Computed values

With DFT-r2SCAN, we obtain for chalcopyrite BeSiN2 a density of 3.25 g/cm³, an energy above competing phases of -141 meV/atom and a cohesive energy of 5.91 eV/atom. In the lab, BeSiN2 (wurtzite, P63mc) shows a density of 3.12 g/cm³ (pycnometric). With r2SCAN+U, we obtain for monoclinic SrCoGe2O6 (space group C2/c, #15) a volume of 12.6 Å³ per atom.